Calculated properties

crystal & space group & system & method & remark & result & experiment \\
\hline
tetragonal Sc$_{4}$SiTe$_{3}$ & I4/mmm & (100) facet, 14.2 Å thick film & r2SCAN & - & surface energy γ 0.47 J/m² & - \\
orthorhombic CuLaNiY & Amm2 & - & HSE06 & doubtful: it includes the strain energy of another functional's geometry & ΔH$_{f}$ -0.27 eV per atom & - \\
rhombohedral ClHLi$_{2}$ & R$\bar{3}$m & (11$\bar{2}$0) facet, 15.0 Å thick film & HSE06@PBE & - & E$_{vac}$ − E$_{CBM}$ 1.55 eV & - \\
FeCo2Pt3Ni2 & P4mm & - & PBEsol & - & lowest zone-center optical phonon frequency (negative if imaginary) 57.89 cm⁻¹ & - \\
tetragonal BaSSe$_{2}$ & P$\bar{4}$2$_{1}$m & - & mTASK & - & electron effective mass 0.76 m0 & - \\
tetragonal CdMg$_{2}$O$_{5}$Zn$_{2}$ & I$\bar{4}$m2 & lanthanum dopant on a magnesium site (LaMg), 1/10 substitution & r2SCAN & - & substitution energy -0.67 eV & - \\
tetragonal MoNb$_{2}$Zr & P4/mmm & (110) facet, 6.8 Å thick film & r2SCAN+SOC & - & work function 4.43 eV & - \\
Ta2WAl & P4/mmm & Zn substituting for Al, 1 in 8 & HSE06 & - & substitution energy 0.56 eV & - \\
Ti2C & Fd-3m & - & OFR2 & - & N(E) within ~0.4 eV of E$_{F}$ 0.537 states/eV per atom & - \\
Hf2TiMo3N6 & P1 & neutral Ti-on-Mo antisite (site 2 of 3), 36-atom cell, from the pure elements & MACE-MPA-0 (machine-learned potential) & - & defect formation energy -2.63 eV & - \\
TaTi3V6Cu2 & R3m & - & HSE06 & - & theoretical band-gap energy 0.00 eV & - \\
CdO & I4/m & (110) surface, 12.8 Å film & vdW-DF3-opt2 & doubtful: it includes the strain energy of another functional's geometry & surface energy γ 0.50 J/m² & CdO (Fm-3m): mean surface energy 0.5 J/m² (rough surface enthalpy from heat of dissolution of powder, heat of solution calorimetry) \\
monoclinic CdHK$_{2}$Sb & P2$_{1}$/m & (100) facet, 14.1 Å thick film & vdW-DF2 & - & theoretical band-gap energy 0.59 eV & - \\
tetragonal Au$_{3}$Pt & I4/mmm & - & LDA & doubtful: it includes the strain energy of another functional's geometry & ΔH$_{f}$ 0.06 eV per atom & - \\
monoclinic O$_{5}$SrTiV & C2/c & neutral antisite titanium on the vanadium sublattice (Ti$_{\mathrm{V}}$), pure-element reservoirs, 32-atom supercell & SOGGA & doubtful: it includes the strain energy of another functional's geometry & defect formation energy -2.07 eV & - \\
Ta3Mo13 & Amm2 & Hf substituting for Ta (site 1 of 2), 1 in 6 & r2SCAN & - & lattice parameter along the a axis 8.989 angstrom; lattice parameter b 6.367 angstrom; lattice constant c 8.992 angstrom; average bond length at the dopant site (8 nearest neighbors) 2.791 angstrom; lattice volume change on a per-atom basis 0.421 % & - \\